At the PET-OMat-S (machine-learned potential) level, Ti<sub>6</sub>Nb<sub>3</sub>NiPd<sub>2</sub> (Cmmm) (+3.38% shear strain between [100] and [001]) shows an energy relative to the unstrained cell of 3.189 meV/atom and a shear stress of 1.834 GPa.
At the PET-OMat-S (machine-learned potential) level, MgZn5Te6 (P3m1) (+0.8% biaxial strain in the (10-10) plane) shows an energy relative to the unstrained cell of 0.832 meV/atom and a mean in-plane stress, positive in tension of 0.558 GPa.
At the CHGNet 0.3.0 (machine-learned potential) level, CrB-type ScSi (Cmcm) (-1% uniaxial strain along [010]) shows an energy relative to the unstrained cell of 0.607 meV/atom and a uniaxial stress, positive in tension of -0.919 GPa.
According to HSE, Ga<sub>5</sub>PAsSb<sub>3</sub> (R3m) (+1% uniaxial strain along [11-20]) has an energy relative to the unstrained cell of 0.852 meV/atom and a uniaxial stress, positive in tension of 1.008 GPa.
According to HSE, Ga<sub>5</sub>P<sub>3</sub>Sb<sub>2</sub> (R3m) (+3% biaxial strain in the (11-20) plane) has an energy relative to the unstrained cell of 20.62 meV/atom and a mean in-plane stress, positive in tension of 4.400 GPa.
At the MACE-MPA-0 (machine-learned potential) level, PdPtNi<sub>2</sub>GeSi (P4mm) (-2.4% uniaxial strain along [110]) shows an energy relative to the unstrained cell of 4.862 meV/atom and a uniaxial stress, positive in tension of -5.051 GPa.
According to r²SCAN, KSbS<sub>2</sub> (C2/c) (+1.5% uniaxial strain along [010]) has an energy relative to the unstrained cell of 0.269 meV/atom and a uniaxial stress, positive in tension of 0.184 GPa.
At the GGA-PBEsol level, LaLu<sub>3</sub>N<sub>2</sub>Se<sub>2</sub>F<sub>2</sub> (Cm) (+0.5% biaxial strain in the (010) plane) shows an energy relative to the unstrained cell of 0.378 meV/atom and a mean in-plane stress, positive in tension of 0.636 GPa.
At the PET-OMAD-S (machine-learned potential) level, Mg<sub>4</sub>STe<sub>3</sub> (Cm) (+1% biaxial strain in the (001) plane) shows an energy relative to the unstrained cell of 0.898 meV/atom and a mean in-plane stress, positive in tension of 0.470 GPa.
At the r²SCAN level, GaAl2P3 (Imm2) (+2% biaxial strain in the (001) plane) shows an energy relative to the unstrained cell of 7.004 meV/atom and a mean in-plane stress, positive in tension of 2.717 GPa.
At the PET-OMAD-S+D3(BJ) (machine-learned potential) level, MgAgCl<sub>3</sub> (R-3) (+4.5% biaxial strain in the (0001) plane) shows an energy relative to the unstrained cell of 10.92 meV/atom and a mean in-plane stress, positive in tension of 2.717 GPa.
At the GGA-PBEsol level, Pb<sub>2</sub>CdSnSe<sub>4</sub> (R3m) (+0.8% uniaxial strain along [0001]) shows an energy relative to the unstrained cell of 0.254 meV/atom and a uniaxial stress, positive in tension of 0.389 GPa.
At the vdW-DF level, Al<sub>2</sub>CO (R-3m) (+1% biaxial strain in the (11-20) plane) shows an energy relative to the unstrained cell of 2.382 meV/atom and a mean in-plane stress, positive in tension of 3.564 GPa.
According to r²SCAN, Ag2ZnSiS4 (I-4) (-0.8% uniaxial strain along [110]) has an energy relative to the unstrained cell of 0.260 meV/atom and a uniaxial stress, positive in tension of -0.502 GPa.
At the HISS level, RuCo2Ni2 (R-3m) (-0.8% biaxial strain in the (0001) plane) (remark: doubtful) shows an energy relative to the unstrained cell of 1.521 meV/atom and a mean in-plane stress, positive in tension of -2.215 GPa.
According to mBEEF, tetragonal PbTiO<sub>3</sub> (P4mm) (-2% uniaxial strain along [100]) has an energy relative to the unstrained cell of 2.534 meV/atom and a uniaxial stress, positive in tension of -2.719 GPa.
According to AM05, NaBi<sub>2</sub>TaO<sub>6</sub> (R3) (+3% biaxial strain in the (10-10) plane, other dimensions held) has an energy relative to the unstrained cell of 11.56 meV/atom and a mean in-plane stress, positive in tension of 3.871 GPa.
According to PBEsol+D3(BJ), AlN (F-43m) (+3% uniaxial strain along [001]) has an energy relative to the unstrained cell of 5.129 meV/atom and a uniaxial stress, positive in tension of 5.756 GPa.
According to PET-MAD-S 1.6 (machine-learned potential), 3C-SiC (+0.5% biaxial strain in the (110) plane) has an energy relative to the unstrained cell of 0.930 meV/atom and a mean in-plane stress, positive in tension of 2.710 GPa.
At the r²SCAN level, ScInN2 (R3m) (-0.5% biaxial strain in the (0001) plane) shows an energy relative to the unstrained cell of 0.762 meV/atom and a mean in-plane stress, positive in tension of -1.423 GPa.
According to MACE-MPA-0 (machine-learned potential), HfRuCuSi<sub>2</sub> (I-4m2) (+0.75% biaxial strain in the (001) plane) has an energy relative to the unstrained cell of 1.093 meV/atom and a mean in-plane stress, positive in tension of 1.559 GPa.
According to r2SCAN+D3(BJ), Mo<sub>3</sub>S<sub>3</sub>Se<sub>2</sub>Te (Cm) (-1.5% biaxial strain in the (001) plane) has an energy relative to the unstrained cell of 6.705 meV/atom and a mean in-plane stress, positive in tension of -3.649 GPa.
According to vdW-DF-cx, SiTe<sub>2</sub> (Ibam) (+1.5% biaxial strain in the (001) plane) has an energy relative to the unstrained cell of 1.669 meV/atom and a mean in-plane stress, positive in tension of 0.481 GPa.
According to HSE, Sr3PdAs4 (Immm) (-1.2% biaxial strain in the (001) plane) has an energy relative to the unstrained cell of 2.467 meV/atom and a mean in-plane stress, positive in tension of -1.210 GPa.